Nb2SSe3 in P-6m2, neutral point defect S_{Se} (site 1 of 3), 36-atom supercell | PBE+D3(BJ) | mean outward shift of the defect site's first shell of neighbours: -0.040 Å | largest shift of a host atom: 0.041 Å
V2Mn2O7 in C2/m, neutral point defect Vac_{Mn}, 33-atom supercell | DFT (PBEsol) | mean outward shift of the defect site's first shell of neighbours: 0.358 Å | largest shift of a host atom: 0.644 Å
NiCu2Al in F-43m, neutral Cu vacancy (next to 4 Al and 4 Cu), 32-atom cell | DFT (PBEsol) | mean outward shift of the defect site's first shell of neighbours: -0.152 Å | largest shift of a host atom: 0.242 Å
NbRbSe3 in Pm, neutral point defect V_{Rb}, 30-atom supercell | DFT (PBEsol) | mean outward shift of the defect site's first shell of neighbours: -0.021 Å | largest shift of a host atom: 0.081 Å